Computed values

Crystal	Symmetry	System	Theory	Result	experimental value
orthorhombic Ti$_{3}$GeO$_{8}$	Immm	-	a calculation of effective masses (r2SCAN on HSE06's structure, without spin-orbit coupling)	distance from the electrons' edge to the other spin's 0.00 eV; electrons' distance to the next band at their edge 0.69 eV; holes' least distance to the next band, among the states near their edge 0.53 eV; hole mass in the lightest direction 1.54 mₑ; hole mass in the heaviest direction 2.43 mₑ; distance from the holes' edge to the other spin's 0.00 eV	-
trigonal Sc$_{2}$TaC$_{2}$	P-3m1	-	r²SCAN	density 6.79 g/cm³; energy above competing phases -56 meV/atom; cohesive energy 7.01 eV/atom; states at Fermi level 0.29 per eV per atom	-
monoclinic CdAl$_{4}$Sb$_{4}$S	Cm	temperature: 300	r²SCAN	lattice thermal conductivity along c at 300 K by the Boltzmann equation in r2SCAN 6.68 W/(m K)	-
rhombohedral BiFeO$_{3}$	R3c	temperature: 300	PBEsol	share of the heat-carrying phonons' scattering that is by four-phonon collisions at 300 K by the Boltzmann equation in PBEsol 10.5 %; free path beyond which half of the heat is carried at 300 K by the Boltzmann equation in PBEsol 44.5 nm	-
ikunolite (Bi$_{4}$S$_{3}$)	R-3m	-	r2SCAN+rVV10	density 7.76 g/cm³; energy above competing phases 42 meV/atom; cohesive energy 3.06 eV/atom; states at Fermi level 0.12 per eV per atom	density 7.97 g/cm³ (ikunolite, natural mineral, about 8% of S replaced by Se, X-ray cell)
orthorhombic Y$_{2}$Cu$_{2}$Sn	Cmmm	-	r²SCAN	root-mean-square Fermi velocity 4.38 10⁵ m/s; plasma frequency along a 3.17 eV; plasma frequency along b 3.16 eV; plasma frequency along c 5.66 eV	-
orthorhombic Mg$_{2}$TaN$_{3}$	Cmc2$_{1}$	-	phonons at Γ and the response to a field (r2SCAN+rVV10)	static permittivity, as AMSET was given it 9.2; polar phonon's effective energy 87 meV	-
hexagonal ordered Sc$_{1.5}$Ga$_{0.5}$N	P6$_{3}$/mmc	-	r²SCAN	volume 14.2 Å³ per atom	-